amorphous InGaZnO4 of low density (5.24 g/cm³), O atom (neighbours Ga at 1.85 Å (which has 3 O), In at 2.05 Å (5 O), In at 2.15 Å (5 O); 2.79 Å from the defect) at an O vacancy (charge +1; the missing O was bonded to 1 Ga and 3 Zn; nearest metals Ga at 1.8 Å, Zn at 2.5 Å, Zn at 2.5 Å, Zn at 2.7 Å and Zn at 3.7 Å); r2SCAN (remark: a learned potential made the glass; this form is never the stable one in HSE06); spin-up minus spin-down s-electron count in the atomic PAW sphere: 0.008 electrons; p-orbital spin population in the atom's PAW sphere: 0.066 electrons
a-InGaZnO (In:Ga:Zn = 5:1:6), O atom (neighbours Zn at 1.98 Å (which has 5 O), In at 2.19 Å (4 O), In at 2.23 Å (6 O), In at 2.29 Å (5 O); 3.08 Å from the defect) at an O vacancy (charge +1; the missing O was bonded to 2 In and 2 Zn; nearest metals Zn at 2.0 Å, In at 2.0 Å, In at 2.1 Å, Zn at 2.2 Å and Zn at 3.1 Å); LAK on r2SCAN geometries (remark: a learned potential made the glass; it may ionize in a larger cell; this form is never the stable one in HSE06); spin-up minus spin-down s-electron count in the atomic PAW sphere: 0.007 electrons; p-orbital spin population in the atom's PAW sphere: 0.067 electrons
a-InGaZnO (In:Ga:Zn = 3:1:2), Ga atom (neighbours O at 1.85, 1.86 and 1.90 Å; nearest metal In at 3.03 Å; 1.81 Å from the defect) with the most spin in its sphere at an O vacancy (charge +1; the missing O was bonded to 2 In, 1 Ga and 1 Zn; nearest metals Ga at 1.8 Å, In at 2.2 Å, In at 2.6 Å, Zn at 2.7 Å and Ga at 3.7 Å); HSE06 on r2SCAN geometries (remark: a learned potential made the glass; it may ionize in a larger cell; this form is never the stable one in HSE06); spin-up minus spin-down s-electron count in the atomic PAW sphere: 0.139 electrons; p-orbital spin population in the atom's PAW sphere: 0.113 electrons; d-projected spin population within the atomic PAW sphere: 0.006 electrons
a-InGaZnO (In:Ga:Zn = 1:1:2), Ga atom (neighbours O at 1.85, 1.85 and 1.86 Å; nearest metal Ga at 3.10 Å; 1.73 Å from the defect) with the most spin in its sphere at an O vacancy (charge +1; the missing O was bonded to 1 In, 1 Ga and 2 Zn; nearest metals Ga at 1.7 Å, Zn at 2.2 Å, In at 2.4 Å, Zn at 2.9 Å and Ga at 3.2 Å); r2SCAN (remark: a learned potential made the glass; this form is never the stable one in HSE06); spin-up minus spin-down s-electron count in the atomic PAW sphere: 0.082 electrons; p-orbital spin population in the atom's PAW sphere: 0.102 electrons; d-projected spin population within the atomic PAW sphere: 0.007 electrons
amorphous In-Ga oxide (In:Ga = 1:2), In atom (neighbours O at 2.12, 2.14, 2.18, 2.21, 2.26 and 2.57 Å; nearest metal Ga at 3.22 Å; 5.01 Å from the defect) at an O vacancy holding one H (charge 0; as H on metal; the missing O was bonded to 2 In and 1 Ga; nearest metals In at 1.8 Å, Ga at 1.9 Å, In at 2.4 Å, Ga at 3.2 Å and Ga at 3.3 Å); r2SCAN (remark: a learned potential made the glass; it may ionize in a larger cell; this form is never the stable one in HSE06); spin-up minus spin-down s-electron count in the atomic PAW sphere: 0.003 electrons; p-orbital spin population in the atom's PAW sphere: 0.000 electrons; d-projected spin population within the atomic PAW sphere: 0.000 electrons
a-InGaZnO (In:Ga:Zn = 3:1:1), O atom (neighbours In at 2.03 Å (which has 4 O), In at 2.08 Å (4 O), In at 2.16 Å (6 O); 3.47 Å from the defect) at an O vacancy (charge +1; the missing O was bonded to 3 In and 1 Ga; nearest metals Ga at 1.7 Å, In at 2.2 Å, In at 2.5 Å, In at 2.9 Å and In at 3.4 Å); r2SCAN (remark: a learned potential made the glass; this form is never the stable one in HSE06); spin-up minus spin-down s-electron count in the atomic PAW sphere: 0.006 electrons; p-orbital spin population in the atom's PAW sphere: 0.062 electrons
amorphous In-Ga-Zn oxide (In:Ga:Zn = 1:3:6), Zn atom (neighbours O at 1.87, 1.91, 1.93 and 2.24 Å; nearest metal Zn at 2.94 Å; 4.67 Å from the defect) at an O vacancy (charge +1; the missing O was bonded to 2 Ga and 2 Zn; nearest metals Ga at 1.8 Å, Zn at 2.2 Å, Zn at 2.4 Å, Ga at 3.0 Å and Zn at 3.1 Å); LAK on r2SCAN geometries (remark: a learned potential made the glass; it may ionize in a larger cell; this form is never the stable one in HSE06); spin-up minus spin-down s-electron count in the atomic PAW sphere: 0.007 electrons; p-orbital spin population in the atom's PAW sphere: 0.005 electrons; d-projected spin population within the atomic PAW sphere: 0.000 electrons
amorphous In-Zn oxide (In:Zn = 1:3), O atom (neighbours Zn at 1.90 Å (which has 4 O), Zn at 1.92 Å (3 O), Zn at 2.13 Å (5 O), Zn at 2.16 Å (5 O); 3.42 Å from the defect) at an O vacancy (charge +1; the missing O was bonded to 1 In and 3 Zn; nearest metals Zn at 1.8 Å, Zn at 2.0 Å, Zn at 2.4 Å, In at 2.6 Å and Zn at 3.1 Å); LAK on r2SCAN geometries (remark: a learned potential made the glass; it may ionize in a larger cell; this form is never the stable one in HSE06); spin-up minus spin-down s-electron count in the atomic PAW sphere: 0.002 electrons; p-orbital spin population in the atom's PAW sphere: 0.037 electrons
a-InGaZnO (In:Ga:Zn = 1:2:1), In atom (neighbours O at 2.09, 2.14, 2.16, 2.18, 2.21 and 2.31 Å; nearest metal In at 3.16 Å; 4.62 Å from the defect) at an O vacancy (charge +1; the missing O was bonded to 1 In, 2 Ga and 1 Zn; nearest metals Ga at 1.8 Å, In at 1.9 Å, Ga at 2.5 Å, Zn at 2.6 Å and Ga at 3.8 Å); LAK on r2SCAN geometries (remark: a learned potential made the glass; this form is never the stable one in HSE06); spin-up minus spin-down s-electron count in the atomic PAW sphere: 0.002 electrons; p-orbital spin population in the atom's PAW sphere: 0.002 electrons; d-projected spin population within the atomic PAW sphere: 0.001 electrons
a-InGaZnO (In:Ga:Zn = 1:1:4), Zn atom (neighbours O at 1.97, 2.01, 2.03 and 2.12 Å; nearest metal Zn at 2.90 Å; 2.29 Å from the defect) at an O vacancy (charge +1; the missing O was bonded to 2 In and 2 Zn; nearest metals In at 1.7 Å, Zn at 2.0 Å, Zn at 2.3 Å, Ga at 3.0 Å and In at 3.1 Å); r2SCAN (remark: a learned potential made the glass; this form is never the stable one in HSE06); spin-up minus spin-down s-electron count in the atomic PAW sphere: 0.009 electrons; p-orbital spin population in the atom's PAW sphere: 0.008 electrons; d-projected spin population within the atomic PAW sphere: 0.008 electrons
amorphous In-Ga-Zn oxide (In:Ga:Zn = 2:1:2), O atom (neighbours Zn at 1.90 Å (which has 4 O), Zn at 1.94 Å (4 O), In at 2.08 Å (4 O); 3.11 Å from the defect) at an O vacancy (charge +1; the missing O was bonded to 3 In; nearest metals In at 2.1 Å, In at 2.2 Å, In at 2.6 Å, In at 3.3 Å and Zn at 3.5 Å); HSE06 on r2SCAN geometries (remark: a learned potential made the glass; this form is never the stable one in HSE06); spin-up minus spin-down s-electron count in the atomic PAW sphere: 0.006 electrons; p-orbital spin population in the atom's PAW sphere: 0.049 electrons
amorphous In-Zn-O with In:Zn = 1:5, Zn atom (neighbours O at 1.91, 1.95 and 1.96 Å; H at 1.73 Å; nearest metal Zn at 2.97 Å; 1.73 Å from the defect) at interstitial H (charge 0; as H on metal; nearest metals Zn at 1.7 Å, Zn at 1.7 Å, Zn at 2.4 Å, Zn at 2.7 Å and Zn at 2.8 Å); HSE06 on r2SCAN geometries (remark: a learned potential made the glass; this form is never the stable one in HSE06); spin-up minus spin-down s-electron count in the atomic PAW sphere: -0.007 electrons; p-orbital spin population in the atom's PAW sphere: 0.017 electrons; d-projected spin population within the atomic PAW sphere: 0.046 electrons
Ga2O3 in the amorphous state, O atom (neighbours Ga at 1.90 Å (which has 4 O), Ga at 1.91 Å (5 O), Ga at 1.95 Å (4 O); 2.4 Å from the defect) at interstitial H (charge 0; as H on metal; nearest metals Ga at 1.8 Å, Ga at 1.9 Å, Ga at 2.4 Å, Ga at 2.9 Å and Ga at 3.0 Å); r2SCAN (remark: a learned potential made the glass; the structure isn't a minimum in HSE06; this form is never the stable one in HSE06); spin-up minus spin-down s-electron count in the atomic PAW sphere: 0.007 electrons; p-orbital spin population in the atom's PAW sphere: 0.063 electrons
a-InGaZnO (In:Ga:Zn = 3:2:1), In atom (neighbours O at 2.08, 2.10, 2.17, 2.17 and 2.18 Å; nearest metal In at 3.10 Å; 4.93 Å from the defect) at an O vacancy (charge +1; the missing O was bonded to 3 In and 1 Ga; nearest metals Ga at 1.8 Å, In at 2.3 Å, In at 2.6 Å, In at 2.7 Å and In at 3.7 Å); HSE06 on r2SCAN geometries (remark: a learned potential made the glass; this form is never the stable one in HSE06); spin-up minus spin-down s-electron count in the atomic PAW sphere: 0.003 electrons; p-orbital spin population in the atom's PAW sphere: 0.001 electrons; d-projected spin population within the atomic PAW sphere: 0.000 electrons
a-InGaZnO (In:Ga:Zn = 2:1:1), In atom (neighbours O at 2.06, 2.09, 2.13, 2.23 and 2.26 Å; nearest metal Ga at 3.04 Å; 2.41 Å from the defect) at an O vacancy (charge +1; the missing O was bonded to 3 In and 1 Zn; nearest metals In at 1.9 Å, Zn at 2.2 Å, In at 2.3 Å, In at 2.4 Å and Ga at 3.3 Å); r2SCAN (remark: a learned potential made the glass; this form is never the stable one in HSE06); spin-up minus spin-down s-electron count in the atomic PAW sphere: 0.018 electrons; p-orbital spin population in the atom's PAW sphere: 0.017 electrons; d-projected spin population within the atomic PAW sphere: 0.011 electrons
amorphous Ga-Zn-O with Ga:Zn = 1:1, O atom (neighbours Ga at 1.79 Å (which has 3 O), Zn at 1.94 Å (5 O), Zn at 1.97 Å (4 O); 2.89 Å from the defect) at an O vacancy (charge +1; the missing O was bonded to 3 Ga; nearest metals Ga at 1.6 Å, Ga at 1.9 Å, Ga at 2.7 Å, Zn at 3.2 Å and Zn at 3.2 Å); HSE06 on r2SCAN geometries (remark: a learned potential made the glass; this form is never the stable one in HSE06); spin-up minus spin-down s-electron count in the atomic PAW sphere: 0.003 electrons; p-orbital spin population in the atom's PAW sphere: 0.083 electrons
amorphous Ga-Zn-O with Ga:Zn = 2:1, Ga atom (neighbours O at 1.85, 1.88 and 1.89 Å; nearest metal Ga at 3.04 Å; 1.84 Å from the defect) with the most spin in its sphere at an O vacancy holding one H (charge 0; as H on metal; the missing O was bonded to 2 Ga and 1 Zn; nearest metals Ga at 1.8 Å, Ga at 2.1 Å, Zn at 2.4 Å, Ga at 3.6 Å and Ga at 3.6 Å); r2SCAN (remark: a learned potential made the glass; it may ionize in a larger cell; this form is never the stable one in HSE06); spin-up minus spin-down s-electron count in the atomic PAW sphere: 0.186 electrons; p-orbital spin population in the atom's PAW sphere: 0.115 electrons; d-projected spin population within the atomic PAW sphere: 0.001 electrons
a-InGaZnO (In:Ga:Zn = 1:3:2), Zn atom (neighbours O at 1.94, 1.98, 2.09 and 2.44 Å; nearest metal In at 2.95 Å; 2.01 Å from the defect) at an O vacancy (charge +1; the missing O was bonded to 1 In, 1 Ga and 1 Zn; nearest metals Ga at 1.7 Å, Zn at 2.0 Å, In at 2.5 Å, Ga at 3.1 Å and In at 3.4 Å); HSE06 on r2SCAN geometries (remark: a learned potential made the glass; this form is never the stable one in HSE06); spin-up minus spin-down s-electron count in the atomic PAW sphere: 0.027 electrons; p-orbital spin population in the atom's PAW sphere: 0.037 electrons; d-projected spin population within the atomic PAW sphere: 0.010 electrons
amorphous Ga-Zn-O with Ga:Zn = 1:2, O atom (neighbours Zn at 1.92 Å (which has 3 O), Zn at 1.93 Å (4 O), Zn at 1.96 Å (4 O), Zn at 2.05 Å (5 O); 3.56 Å from the defect) at an O vacancy (charge +1; the missing O was bonded to 1 Ga and 3 Zn; nearest metals Zn at 2.0 Å, Zn at 2.1 Å, Zn at 2.3 Å, Zn at 3.0 Å and Ga at 3.0 Å); r2SCAN (remark: a learned potential made the glass; this form is never the stable one in HSE06); spin-up minus spin-down s-electron count in the atomic PAW sphere: 0.004 electrons; p-orbital spin population in the atom's PAW sphere: 0.045 electrons
amorphous Ga-Zn-O with Ga:Zn = 1:5, Zn atom (neighbours O at 1.93, 1.98, 2.02 and 2.07 Å; nearest metal Zn at 2.77 Å; 5.26 Å from the defect) at an O vacancy (charge +1; the missing O was bonded to 4 Zn; nearest metals Zn at 1.7 Å, Zn at 1.9 Å, Zn at 2.1 Å, Zn at 2.5 Å and Zn at 3.4 Å); LAK on r2SCAN geometries (remark: a learned potential made the glass; this form is never the stable one in HSE06); spin-up minus spin-down s-electron count in the atomic PAW sphere: 0.001 electrons; p-orbital spin population in the atom's PAW sphere: 0.002 electrons; d-projected spin population within the atomic PAW sphere: 0.001 electrons
amorphous In-Zn-O with In:Zn = 5:1, In atom (neighbours O at 2.03, 2.04, 2.15 and 2.17 Å; nearest metal In at 3.07 Å; 2.57 Å from the defect) at an O vacancy (charge +1; the missing O was bonded to 2 In and 1 Zn; nearest metals In at 1.6 Å, Zn at 2.1 Å, In at 2.5 Å, In at 2.6 Å and Zn at 2.7 Å); r2SCAN (remark: a learned potential made the glass; it may ionize in a larger cell; this form is never the stable one in HSE06); spin-up minus spin-down s-electron count in the atomic PAW sphere: 0.013 electrons; p-orbital spin population in the atom's PAW sphere: 0.009 electrons; d-projected spin population within the atomic PAW sphere: 0.005 electrons
amorphous In-Ga-O with In:Ga = 1:1, In atom (neighbours O at 2.04, 2.07, 2.09 and 2.10 Å; nearest metal Ga at 3.17 Å; 2.56 Å from the defect) at an O vacancy (charge +1; the missing O was bonded to 3 In and 1 Ga; nearest metals In at 1.9 Å, In at 2.1 Å, Ga at 2.4 Å, In at 2.6 Å and In at 3.8 Å); HSE06 on r2SCAN geometries (remark: a learned potential made the glass; this form is never the stable one in HSE06); spin-up minus spin-down s-electron count in the atomic PAW sphere: 0.003 electrons; p-orbital spin population in the atom's PAW sphere: 0.003 electrons; d-projected spin population within the atomic PAW sphere: 0.002 electrons
amorphous In-Ga-O with In:Ga = 3:1, O atom (neighbours In at 2.04 Å (which has 4 O), In at 2.11 Å (6 O), In at 2.15 Å (5 O); 3.33 Å from the defect) at an O vacancy (charge +1; the missing O was bonded to 4 In; nearest metals In at 2.0 Å, In at 2.3 Å, In at 2.6 Å, In at 3.4 Å and In at 3.9 Å); LAK on r2SCAN geometries (remark: a learned potential made the glass; it may ionize in a larger cell; this form is never the stable one in HSE06); spin-up minus spin-down s-electron count in the atomic PAW sphere: 0.004 electrons; p-orbital spin population in the atom's PAW sphere: 0.052 electrons
a-InGaZnO (In:Ga:Zn = 5:1:3), Zn atom (neighbours O at 1.86, 1.88 and 2.05 Å; nearest metal Zn at 2.95 Å; 2.16 Å from the defect) at an O vacancy (charge +1; the missing O was bonded to 1 Ga and 2 Zn; nearest metals Ga at 1.8 Å, Zn at 2.0 Å, Zn at 2.2 Å, In at 2.9 Å and Ga at 3.4 Å); HSE06 on r2SCAN geometries (remark: a learned potential made the glass; this form is never the stable one in HSE06); spin-up minus spin-down s-electron count in the atomic PAW sphere: 0.004 electrons; p-orbital spin population in the atom's PAW sphere: 0.012 electrons; d-projected spin population within the atomic PAW sphere: 0.008 electrons